1. LiHfSbS4 [Imma]: r2SCAN meta-GGA conduction-band density-of-states effective mass 1.6 m_e, effective density of states in the conduction band at room temperature 4.9e+19 per cm³, energy distance from the lowest conduction band to the next 0.55 eV, hole effective mass mp* 0.39 m_e, hole density-of-states effective mass 0.45 m_e, hole effective density of states (Nv) at room temperature 7.5e+18 per cm³